DFT results

We ran r2SCAN shifted to the HSE06 gap on TaNbO$_4$ (C2/m, no. 12) and found that its index of refraction along b at a wavelength of 589 nm is 1.99, its refractive index at 589 nm in a direction 14° from the a axis is 2.10 and its refractive index n for 589 nm light polarised at 36° to the c axis is 3.51.

We ran r2SCAN+rVV10 on CsH$_2$SI (Pmma, no. 51) and found that its electron effective mass parallel to the layers is 0.53 m_e, its electron effective mass for density of states calculations is 0.52 m_e, its effective conduction band density of states (300 K) is 9.5e+18 per cm³, its splitting between the lowest and second-lowest conduction bands is 0.48 eV, its hole effective mass m$_h$* is 1.5 m_e and its in-plane hole effective mass is 2.4 m_e.

When V6FePt (Pm-3) is calculated with r2SCAN, the Fermi-level DOS including spin-orbit effects is 0.66 per eV per atom and the SOC-corrected cohesive energy is 5.00 eV per atom.

When ThWO4(TeO3) (P21/c) is calculated with r2SCAN shifted to the HSE06 gap, the photon energy at which the direct absorption coefficient reaches 1 μm⁻¹ is 4.85 eV, the calculated blueshift of the absorption onset from the bandgap is 0.27 eV, the photon energy at which the direct absorption coefficient reaches 10 μm⁻¹ is 5.31 eV, the α at 589 nm (direct transitions only) is 0.00 per μm and the ideal solar cell efficiency for a 0.5 μm thick absorber with direct absorption only is 0.0 %.

When Sc2ZrPtO (P4/mmm) is calculated with r2SCAN, the abs. cross section per particle volume (small sphere in water, 400–700 nm) is 24 μm²/μm³ and the abs. cross section per particle volume (small sphere in water, 700–1350 nm) is 6.7 μm²/μm³.

When V$_2$CrMn$_3$ (P4/mmm, no. 123) is calculated with r2SCAN, the unscreened Drude plasma frequency ħω_p is 4.61 eV, the lowest plasmon energy ħω_pl is 15.32 eV, the fraction of incident sunlight absorbed by an opaque specimen is 47 %, the fraction of daylight transmitted by a 10-nm-thick film is 27 %, the width of the photon-energy range with hyperbolic dispersion is 0.00 eV and the average interband contribution to Im(ε) in the 800–2500 nm range is 17.

When La$_2$Mo$_2$Ge$_2$C (C2/m, no. 12) is calculated with r2SCAN, the La 5d electron count per atom (filled states) is 2.1, the La 4f electron count per atom (filled states) is 0.2, the band center ε_4f − E$_F$ of occupied La states is -1.85 eV, the Mo 4d electron count per atom (filled states) is 5.2, the band center ε_4d − E$_F$ of occupied Mo states is -2.35 eV and the Ge 4s electron count per atom (filled states) is 1.3.

When V$_2$WRh$_9$ (R$\bar{3}$m, no. 166) is calculated with r2SCAN, the reflectance (λ = 450 nm) is 73 %, the reflectance (λ = 550 nm) is 72 %, the reflectance (λ = 633 nm) is 70 % and the reflectance (λ = 650 nm) is 70 %.

When CaMgAuAl (Amm2) is calculated with r2SCAN, the abs. cross section per particle volume (small sphere in water, 400–700 nm) is 17 μm²/μm³ and the abs. cross section per particle volume (small sphere in water, 700–1350 nm) is 6.5 μm²/μm³.

When La$_2$Ni$_4$Sb$_3$As (P$\bar{4}$m2, no. 115) is calculated with r2SCAN, the enthalpy of formation is -0.78 eV per atom.

When Mg$_{14}$ZrZn (P$\bar{6}$m2, no. 187) is calculated with r2SCAN, the Zn quadrupolar coupling constant C$_Q$ (absolute value) is 1.36 MHz and the highest zero-field quadrupole resonance frequency of the Zn nuclei is 0.408 MHz.

When RuPdAl$_2$ (P4/mmm, no. 123) is calculated with r2SCAN, the K$_0$ is 195 GPa.